Computed values

transition-state theory on r2SCAN+rVV10 run on Cl2/graphene (one molecule, free-standing sheet, one C6 ring missing, 6 rim C replaced by N) (remark: not checked against measurements; rough, by a factor of ten or more; no tunnelling) finished: common logarithm of the passage rate in s⁻¹ through one opening from gas at 1 bar and 25 °C = -9.4, log10 A (through-sheet barrier-crossing prefactor A in s⁻¹ per opening, from gas at 1 bar, 25 °C) = 3.8, common logarithm of the passage rate in s⁻¹ through one opening from gas at 1 bar and 400 °C = -1.5, log10 A (through-sheet barrier-crossing prefactor A in s⁻¹ per opening, from gas at 1 bar, 400 °C) = 4.3